Relaxed structures from a DFT study of V on Nb's site at the 1/2⟨111⟩ screw dislocation in Nb (Im-3m)

They can include metastable forms and reference structures, such as a clean host or a free molecule. Learned potentials proposed many of the starting structures, and made any amorphous part.

The defect in the dipole's cell (Nb404V), relaxed in PBEsol with the first 222 atoms held:
405
Lattice="20.0833 -20.8592 1.4861 20.0833 20.8592 -1.4861 0 0 8.5031" pbc="T T T"
Nb 34.175 3.365 -0.151
Nb 6.013 5.881 -0.106
Nb 15.473 -1.025 0.122
Nb 30.237 1.029 0.224
Nb 10.142 3.651 0.221
Nb 30.234 5.734 0.209
Nb 27.484 -3.616 0.392
Nb 11.457 -8.085 0.644
Nb 11.462 -3.385 0.558
Nb 32.935 1.031 0.701
Nb 8.775 1.329 0.714
Nb 36.821 3.387 0.676
Nb 4.669 3.598 0.686
Nb 26.17 -1.316 1.019
Nb 18.139 -1.093 1.017
Nb 32.847 5.721 0.962
Nb 8.76 5.883 1.038
Nb 22.065 -3.538 1.114
Nb 18.024 -5.757 1.225
Nb 31.607 -1.334 1.165
Nb 7.447 -1.036 1.178
Nb 18.022 -15.104 1.255
Nb 22.016 -12.722 1.275
Nb 18.009 -10.43 1.293
Nb 22.019 -8.134 1.258
Nb 26.105 -5.878 1.344
Nb 14.088 -3.372 1.294
Nb 28.92 3.38 1.321
Nb 26.103 -10.428 1.428
Nb 14.072 -8.076 1.438
Nb 14.071 -12.788 1.451
Nb 35.56 1.017 1.526
Nb 3.401 1.272 1.47
Nb 10.148 -5.739 1.67
Nb 30.24 -3.655 1.658
Nb 10.145 -1.034 1.655
Nb 7.389 3.617 1.793
Nb 20.811 -1.182 1.946
Nb 31.551 3.379 1.945
Nb 20.809 -19.681 2.008
Nb 31.542 8.079 2.007
Nb 20.682 -5.812 2.14
Nb 24.762 -3.595 2.12
Nb 16.736 -3.391 2.119
Nb 28.871 -1.329 2.136
Nb 12.847 -1.041 2.131
Nb 20.678 -15.047 2.173
Nb 20.67 -10.429 2.211
Nb 16.691 -12.777 2.273
Nb 24.733 -12.705 2.3
Nb 24.736 -8.151 2.282
Nb 16.692 -8.084 2.259
Nb 12.761 -5.727 2.421
Nb 38.224 1.089 2.424
Nb 6.077 1.315 2.434
Nb 12.764 -10.432 2.472
Nb 28.852 -5.884 2.488
Nb 27.535 1.036 2.581
Nb 11.511 1.324 2.578
Nb 34.175 3.365 2.683
Nb 6.013 5.881 2.729
Nb 8.831 -3.384 2.768
Nb 23.49 -1.273 2.89
Nb 19.394 -3.457 3.008
Nb 15.473 -1.025 2.956
Nb 30.234 5.734 3.043
Nb 19.392 -17.403 3.054
Nb 19.336 -8.107 3.14
Nb 23.378 -5.862 3.127
Nb 30.237 1.029 3.058
Nb 10.142 3.651 3.055
Nb 15.39 -15.137 3.239
Nb 23.371 -14.994 3.162
Nb 19.334 -12.752 3.156
Nb 23.37 -10.428 3.205
Nb 15.388 -5.726 3.211
Nb 27.484 -3.616 3.227
Nb 15.38 -10.431 3.275
Nb 27.473 -12.699 3.39
Nb 27.478 -8.159 3.373
Nb 11.462 -3.385 3.392
Nb 11.457 -8.085 3.478
Nb 32.935 1.031 3.535
Nb 8.775 1.329 3.548
Nb 36.821 3.387 3.51
Nb 4.669 3.598 3.52
Nb 32.847 5.721 3.796
Nb 22.065 -3.538 3.949
Nb 26.17 -1.316 3.853
Nb 18.139 -1.093 3.851
Nb 8.76 5.883 3.872
Nb 22.059 -17.322 4
Nb 31.607 -1.334 3.999
Nb 7.447 -1.036 4.012
Nb 18.022 -15.104 4.089
Nb 22.016 -12.722 4.109
Nb 18.009 -10.43 4.128
Nb 22.019 -8.134 4.092
Nb 18.024 -5.757 4.059
Nb 14.088 -3.372 4.128
Nb 26.105 -5.878 4.179
Nb 28.92 3.38 4.155
Nb 14.071 -12.788 4.286
Nb 26.103 -10.428 4.262
Nb 14.072 -8.076 4.272
Nb 3.401 1.272 4.305
Nb 35.56 1.017 4.36
Nb 10.148 -5.739 4.504
Nb 30.24 -3.655 4.492
Nb 10.145 -1.034 4.489
Nb 7.389 3.617 4.627
Nb 20.809 -19.681 4.843
Nb 20.811 -1.182 4.78
Nb 31.551 3.379 4.78
Nb 31.542 8.079 4.841
Nb 20.678 -15.047 5.007
Nb 20.67 -10.429 5.046
Nb 20.682 -5.812 4.975
Nb 24.762 -3.596 4.954
Nb 16.736 -3.391 4.953
Nb 28.871 -1.329 4.97
Nb 12.847 -1.041 4.966
Nb 16.691 -12.777 5.107
Nb 24.733 -12.705 5.135
Nb 24.736 -8.151 5.116
Nb 16.692 -8.084 5.093
Nb 12.764 -10.432 5.306
Nb 28.852 -5.884 5.322
Nb 12.761 -5.727 5.255
Nb 38.224 1.089 5.258
Nb 6.077 1.315 5.268
Nb 27.535 1.036 5.416
Nb 11.511 1.324 5.412
Nb 34.175 3.365 5.518
Nb 8.831 -3.384 5.602
Nb 6.013 5.881 5.563
Nb 23.49 -1.273 5.725
Nb 19.394 -3.457 5.843
Nb 15.473 -1.025 5.79
Nb 19.392 -17.404 5.888
Nb 30.237 1.029 5.892
Nb 10.142 3.651 5.89
Nb 30.234 5.734 5.878
Nb 23.371 -14.994 5.996
Nb 19.334 -12.752 5.99
Nb 23.37 -10.427 6.039
Nb 19.336 -8.107 5.975
Nb 23.378 -5.862 5.961
Nb 15.388 -5.726 6.045
Nb 15.39 -15.137 6.073
Nb 15.38 -10.431 6.11
Nb 27.484 -3.616 6.061
Nb 27.473 -12.699 6.225
Nb 27.478 -8.159 6.207
Nb 11.462 -3.385 6.226
Nb 11.457 -8.085 6.313
Nb 36.821 3.387 6.344
Nb 32.935 1.031 6.37
Nb 8.775 1.329 6.382
Nb 4.669 3.598 6.355
Nb 32.847 5.721 6.63
Nb 26.17 -1.316 6.688
Nb 18.139 -1.093 6.686
Nb 8.76 5.883 6.706
Nb 22.059 -17.322 6.834
Nb 22.065 -3.538 6.783
Nb 31.607 -1.334 6.833
Nb 7.447 -1.036 6.847
Nb 18.022 -15.104 6.923
Nb 22.016 -12.722 6.943
Nb 22.019 -8.134 6.926
Nb 18.024 -5.757 6.894
Nb 18.009 -10.43 6.962
Nb 26.105 -5.878 7.013
Nb 14.088 -3.372 6.962
Nb 28.92 3.38 6.99
Nb 14.071 -12.788 7.12
Nb 26.103 -10.428 7.097
Nb 14.072 -8.075 7.106
Nb 3.401 1.272 7.139
Nb 35.56 1.017 7.195
Nb 10.148 -5.739 7.339
Nb 30.24 -3.655 7.327
Nb 10.145 -1.034 7.324
Nb 7.389 3.617 7.461
Nb 20.811 -1.182 7.614
Nb 31.551 3.379 7.614
Nb 20.809 -19.681 7.677
Nb 31.542 8.079 7.675
Nb 20.678 -15.047 7.841
Nb 20.682 -5.812 7.809
Nb 24.762 -3.595 7.789
Nb 16.736 -3.391 7.787
Nb 28.871 -1.329 7.804
Nb 12.847 -1.041 7.8
Nb 16.691 -12.777 7.942
Nb 20.67 -10.429 7.88
Nb 16.692 -8.084 7.927
Nb 24.733 -12.705 7.969
Nb 24.736 -8.151 7.951
Nb 12.764 -10.432 8.14
Nb 12.761 -5.727 8.089
Nb 38.224 1.089 8.092
Nb 6.077 1.315 8.103
Nb 28.852 -5.884 8.157
Nb 11.511 1.324 8.247
Nb 27.535 1.036 8.25
Nb 8.831 -3.384 8.437
Nb 23.49 -1.273 8.559
Nb 19.392 -17.403 8.723
Nb 19.394 -3.457 8.677
Nb 23.371 -14.994 8.831
Nb 19.334 -12.752 8.824
Nb 19.336 -8.107 8.809
Nb 23.378 -5.862 8.795
Nb 15.39 -15.137 8.907
Nb 15.38 -10.431 8.944
Nb 23.37 -10.427 8.874
Nb 15.388 -5.726 8.88
Nb 27.478 -8.159 9.042
Nb 27.473 -12.699 9.059
Nb 22.059 -17.322 9.669
Nb 20.989 17.395 -1.176
Nb 11.529 10.426 -0.658
Nb 27.612 10.428 -0.59
Nb 23.676 8.085 -0.377
Nb 15.657 8.155 -0.399
Nb 15.661 12.691 -0.417
Nb 23.677 12.767 -0.392
Nb 19.701 5.822 -0.257
Nb 19.712 10.424 -0.295
Nb 19.706 15.028 -0.29
Nb 15.623 3.595 -0.238
Nb 19.57 1.18 -0.067
Nb 19.573 19.674 -0.13
Nb 10.149 8.156 0.205
Nb 36.982 -1.28 0.41
Nb 4.822 -1.024 0.352
Nb 26.302 8.073 0.443
Nb 26.303 12.781 0.43
Nb 14.283 5.877 0.537
Nb 14.287 10.424 0.45
Nb 26.292 3.369 0.584
Nb 18.376 8.153 0.638
Nb 22.346 10.426 0.6
Nb 18.379 12.695 0.621
Nb 22.355 15.093 0.623
Nb 22.353 5.759 0.653
Nb 18.324 17.31 0.715
Nb 31.624 -5.889 0.842
Nb 18.318 3.541 0.766
Nb 7.532 -5.727 0.918
Nb 22.241 1.09 0.861
Nb 14.213 1.313 0.861
Nb 35.716 -3.607 1.196
Nb 3.56 -3.394 1.201
Nb 28.922 8.08 1.236
Nb 12.909 8.158 1.338
Nb 12.913 12.691 1.32
Nb 24.989 10.427 1.443
Nb 12.9 3.613 1.488
Nb 24.987 5.723 1.5
Nb 17.05 10.423 1.523
Nb 24.986 15.13 1.472
Nb 17.01 5.869 1.592
Nb 21.024 8.138 1.586
Nb 21.026 12.713 1.571
Nb 17.017 14.978 1.557
Nb 10.147 -10.432 1.683
Nb 30.237 -8.161 1.672
Nb 20.987 3.458 1.703
Nb 20.99 17.394 1.657
Nb 24.908 1.022 1.756
Nb 16.892 1.271 1.824
Nb 34.375 -5.89 1.987
Nb 6.205 -3.372 2.029
Nb 11.533 5.881 2.226
Nb 11.531 10.426 2.177
Nb 27.613 10.427 2.244
Nb 34.306 -1.322 2.28
Nb 2.157 -1.095 2.289
Nb 27.618 5.724 2.293
Nb 15.654 8.151 2.432
Nb 15.657 12.695 2.413
Nb 23.68 12.768 2.44
Nb 28.857 -10.43 2.533
Nb 23.68 8.084 2.455
V 19.717 10.425 2.506
Nb 19.703 15.033 2.541
Nb 23.643 3.39 2.592
Nb 15.622 3.594 2.597
Nb 19.699 5.818 2.574
Nb 8.837 -8.084 2.708
Nb 19.573 19.674 2.705
Nb 19.57 1.181 2.768
Nb 32.995 -3.623 2.922
Nb 10.15 8.156 3.039
Nb 36.981 -1.279 3.244
Nb 4.822 -1.024 3.186
Nb 26.304 8.074 3.278
Nb 14.292 10.423 3.281
Nb 26.304 12.781 3.264
Nb 26.292 3.369 3.419
Nb 14.282 5.875 3.372
Nb 18.385 8.168 3.442
Nb 22.326 10.426 3.407
Nb 18.387 12.68 3.425
Nb 22.351 5.764 3.484
Nb 22.352 15.088 3.454
Nb 18.316 3.54 3.602
Nb 18.321 17.311 3.551
Nb 31.625 -5.889 3.676
Nb 22.241 1.091 3.695
Nb 14.213 1.312 3.696
Nb 7.533 -5.727 3.752
Nb 35.715 -3.606 4.031
Nb 3.56 -3.394 4.035
Nb 28.922 8.081 4.07
Nb 12.911 8.157 4.174
Nb 12.915 12.692 4.156
Nb 12.899 3.613 4.323
Nb 24.987 5.726 4.335
Nb 17.037 10.423 4.329
Nb 24.991 10.427 4.272
Nb 24.986 15.127 4.307
Nb 17.008 5.866 4.422
Nb 21.032 8.125 4.393
Nb 21.033 12.726 4.378
Nb 17.015 14.98 4.387
Nb 10.147 -10.432 4.518
Nb 30.237 -8.161 4.506
Nb 20.986 3.46 4.538
Nb 20.988 17.392 4.492
Nb 24.907 1.022 4.59
Nb 16.892 1.271 4.659
Nb 34.374 -5.888 4.823
Nb 6.205 -3.372 4.863
Nb 11.532 10.426 5.011
Nb 34.306 -1.322 5.115
Nb 2.157 -1.096 5.123
Nb 27.618 5.724 5.127
Nb 11.533 5.881 5.06
Nb 27.612 10.428 5.078
Nb 15.661 12.695 5.245
Nb 23.679 8.088 5.287
Nb 15.658 8.152 5.263
Nb 19.711 10.425 5.302
Nb 23.679 12.764 5.272
Nb 28.857 -10.43 5.367
Nb 23.643 3.391 5.426
Nb 15.621 3.594 5.431
Nb 19.697 5.822 5.405
Nb 19.701 15.029 5.373
Nb 8.838 -8.084 5.542
Nb 19.572 19.674 5.539
Nb 19.569 1.181 5.602
Nb 32.995 -3.623 5.756
Nb 10.15 8.157 5.873
Nb 4.822 -1.024 6.021
Nb 36.981 -1.279 6.079
Nb 26.304 8.074 6.111
Nb 14.287 10.424 6.118
Nb 26.305 12.781 6.097
Nb 14.282 5.876 6.206
Nb 26.292 3.369 6.252
Nb 22.354 5.759 6.32
Nb 18.369 8.14 6.294
Nb 22.36 10.425 6.258
Nb 18.372 12.708 6.278
Nb 22.356 15.093 6.291
Nb 18.317 3.539 6.435
Nb 18.323 17.312 6.384
Nb 31.625 -5.889 6.511
Nb 22.241 1.091 6.529
Nb 14.213 1.312 6.53
Nb 7.533 -5.728 6.586
Nb 35.715 -3.606 6.865
Nb 3.56 -3.395 6.869
Nb 28.922 8.081 6.906
Nb 12.909 8.157 7.008
Nb 12.913 12.693 6.99
Nb 24.994 10.427 7.109
Nb 24.987 15.13 7.142
Nb 12.9 3.613 7.158
Nb 24.989 5.724 7.17
Nb 21.039 8.113 7.239
Nb 17.024 10.423 7.175
Nb 21.042 12.738 7.223
Nb 17.015 14.983 7.223
Nb 30.237 -8.161 7.34
Nb 17.008 5.864 7.258
Nb 10.147 -10.432 7.352
Nb 24.908 1.021 7.425
Nb 20.987 3.457 7.372
Nb 16.893 1.272 7.493
Nb 34.374 -5.888 7.656
Nb 6.205 -3.373 7.697
Nb 34.306 -1.322 7.949
Nb 11.533 5.881 7.894
Nb 2.157 -1.096 7.957
Nb 27.618 5.724 7.961
Nb 28.856 -10.43 8.201
Nb 23.643 3.389 8.26
Nb 8.837 -8.084 8.377
Nb 32.995 -3.624 8.591

The defect in the perfect supercell (Nb215V), relaxed in PBEsol with the first 36 atoms held:
216
Lattice="21.3781 0 -0.9448 12.0252 20.8283 0 0 0 8.5031" pbc="T T T"
Nb 8.017 9.257 0
Nb 12.025 11.571 0
Nb 24.05 13.886 0
Nb 20.042 16.2 0
Nb 10.689 9.257 0.945
Nb 6.681 11.571 0.945
Nb 18.706 13.886 0.945
Nb 22.714 16.2 0.945
Nb 9.353 6.943 1.89
Nb 9.353 11.571 1.89
Nb 21.378 13.886 1.89
Nb 21.378 18.514 1.89
Nb 8.017 9.257 2.834
Nb 12.025 11.571 2.834
Nb 24.05 13.886 2.834
Nb 20.042 16.2 2.834
Nb 10.689 9.257 3.779
Nb 6.681 11.571 3.779
Nb 18.706 13.886 3.779
Nb 22.714 16.2 3.779
Nb 9.353 6.943 4.724
Nb 9.353 11.571 4.724
Nb 21.378 13.886 4.724
Nb 21.378 18.514 4.724
Nb 8.017 9.257 5.669
Nb 12.025 11.571 5.669
Nb 24.05 13.886 5.669
Nb 20.042 16.2 5.669
Nb 10.689 9.257 6.614
Nb 6.681 11.571 6.614
Nb 18.706 13.886 6.614
Nb 22.714 16.2 6.614
Nb 9.353 6.943 7.558
Nb 9.353 11.571 7.558
Nb 21.378 13.886 7.558
Nb 21.378 18.514 7.558
Nb 21.357 0.036 -0.933
Nb 8.015 0.001 0
Nb 16.043 0.005 0
Nb 3.994 2.314 0.004
Nb 12.028 2.314 -0.003
V 20.041 2.313 -0.002
Nb 8.014 4.628 0.001
Nb 16.043 4.623 -0.001
Nb 24.04 4.622 -0.001
Nb 12.028 6.941 0
Nb 20.042 6.932 0
Nb 16.036 9.254 0.002
Nb 24.048 9.254 -0.004
Nb 20.042 11.569 0
Nb 8.018 13.888 0.001
Nb 16.033 13.886 -0.001
Nb 12.026 16.206 -0.004
Nb 28.061 16.203 0.003
Nb 16.028 18.517 -0.003
Nb 24.053 18.516 0
Nb 32.067 18.525 -0.001
Nb 2.663 0.005 0.944
Nb 10.691 0.001 0.943
Nb 18.727 0.037 0.93
Nb 6.678 2.314 0.947
Nb 14.711 2.314 0.939
Nb 22.671 2.314 0.93
Nb 10.691 4.628 0.944
Nb 18.728 4.592 0.93
Nb 6.678 6.941 0.944
Nb 14.703 6.94 0.947
Nb 22.707 6.93 0.939
Nb 18.705 9.252 0.947
Nb 14.698 11.571 0.945
Nb 22.713 11.569 0.943
Nb 10.689 13.888 0.944
Nb 26.723 13.886 0.946
Nb 14.695 16.203 0.942
Nb 30.731 16.206 0.947
Nb 18.703 18.517 0.944
Nb 26.728 18.517 0.948
Nb 5.34 0.004 1.891
Nb 13.368 0.002 1.888
Nb 21.364 0.023 1.873
Nb 9.354 2.314 1.889
Nb 17.397 2.315 1.873
Nb 5.34 4.625 1.891
Nb 13.369 4.626 1.888
Nb 21.365 4.605 1.873
Nb 17.375 6.935 1.889
Nb 25.381 6.937 1.887
Nb 5.342 9.255 1.888
Nb 13.363 9.256 1.89
Nb 21.376 9.25 1.887
Nb 17.37 11.57 1.891
Nb 25.385 11.57 1.888
Nb 13.36 13.888 1.888
Nb 17.367 16.202 1.889
Nb 25.388 16.202 1.891
Nb 13.354 18.526 1.884
Nb 29.4 18.523 1.89
Nb 8.016 0.001 2.835
Nb 16.047 0.005 2.831
Nb 3.999 2.314 2.833
Nb 12.03 2.314 2.831
Nb 20.042 2.315 2.797
Nb 8.016 4.628 2.835
Nb 16.048 4.623 2.829
Nb 24.039 4.619 2.83
Nb 12.028 6.941 2.835
Nb 20.04 6.929 2.83
Nb 16.035 9.255 2.837
Nb 24.048 9.252 2.83
Nb 20.041 11.569 2.835
Nb 8.017 13.888 2.836
Nb 16.033 13.887 2.834
Nb 12.023 16.207 2.832
Nb 28.061 16.203 2.837
Nb 16.028 18.52 2.832
Nb 24.053 18.515 2.834
Nb 32.065 18.529 2.83
Nb 2.661 0.009 3.775
Nb 10.691 0 3.777
Nb 18.711 0.011 3.782
Nb 6.679 2.315 3.781
Nb 14.704 2.314 3.777
Nb 22.702 2.314 3.781
Nb 10.692 4.628 3.778
Nb 18.712 4.618 3.781
Nb 6.678 6.941 3.779
Nb 14.702 6.94 3.78
Nb 22.71 6.936 3.776
Nb 18.706 9.252 3.78
Nb 14.698 11.571 3.78
Nb 22.713 11.569 3.777
Nb 10.688 13.889 3.779
Nb 26.723 13.886 3.78
Nb 14.695 16.204 3.776
Nb 30.731 16.205 3.78
Nb 18.703 18.516 3.779
Nb 26.727 18.517 3.781
Nb 5.34 0.003 4.725
Nb 13.365 0.002 4.722
Nb 21.372 0.011 4.719
Nb 9.353 2.314 4.723
Nb 17.382 2.314 4.719
Nb 5.341 4.626 4.725
Nb 13.366 4.626 4.722
Nb 21.372 4.618 4.719
Nb 17.374 6.936 4.725
Nb 25.382 6.939 4.721
Nb 5.342 9.255 4.722
Nb 13.364 9.255 4.725
Nb 21.378 9.252 4.722
Nb 17.371 11.569 4.726
Nb 25.386 11.571 4.723
Nb 13.36 13.888 4.722
Nb 17.367 16.202 4.722
Nb 25.389 16.202 4.726
Nb 13.357 18.521 4.721
Nb 29.399 18.52 4.726
Nb 8.014 0.001 5.67
Nb 16.044 0.008 5.671
Nb 4.001 2.315 5.669
Nb 12.027 2.314 5.666
Nb 20.041 2.314 5.703
Nb 8.014 4.628 5.67
Nb 16.045 4.62 5.671
Nb 24.036 4.623 5.671
Nb 12.028 6.941 5.669
Nb 20.045 6.928 5.671
Nb 16.037 9.253 5.671
Nb 24.049 9.254 5.665
Nb 20.043 11.569 5.669
Nb 8.018 13.888 5.67
Nb 16.033 13.886 5.668
Nb 12.025 16.205 5.666
Nb 28.061 16.204 5.672
Nb 16.029 18.517 5.667
Nb 24.052 18.516 5.668
Nb 32.069 18.529 5.671
Nb 2.659 0.006 6.615
Nb 10.69 0 6.613
Nb 18.719 0.023 6.627
Nb 6.676 2.315 6.616
Nb 14.707 2.314 6.612
Nb 22.687 2.313 6.627
Nb 10.69 4.628 6.613
Nb 18.719 4.605 6.627
Nb 6.678 6.942 6.613
Nb 14.704 6.938 6.615
Nb 22.709 6.934 6.612
Nb 18.708 9.25 6.615
Nb 14.698 11.57 6.614
Nb 22.714 11.569 6.612
Nb 10.689 13.888 6.613
Nb 26.724 13.887 6.615
Nb 14.696 16.203 6.61
Nb 30.733 16.206 6.615
Nb 18.703 18.515 6.613
Nb 26.728 18.519 6.615
Nb 5.337 0.003 7.559
Nb 13.366 0.004 7.555
Nb 9.352 2.315 7.558
Nb 17.412 2.314 7.571
Nb 5.337 4.626 7.559
Nb 13.366 4.625 7.555
Nb 21.356 4.59 7.571
Nb 17.377 6.931 7.563
Nb 25.381 6.94 7.555
Nb 5.343 9.255 7.557
Nb 13.364 9.255 7.559
Nb 21.379 9.251 7.555
Nb 17.371 11.569 7.559
Nb 25.386 11.57 7.557
Nb 13.361 13.887 7.557
Nb 17.367 16.201 7.558
Nb 25.389 16.202 7.56
Nb 13.356 18.523 7.557
Nb 29.402 18.526 7.562
